rock-salt ZrC [Fm-3m], (110) surface, 6.6 Å film; PW91; density of states within about 0.2 eV of the Fermi level 0.232 states/eV per atom
delta-WN(11-20) slab [P-6m2, #187], 7.1 Å thin film; r2SCAN meta-GGA; density of states within about 0.2 eV of the Fermi level 0.534 states/eV per atom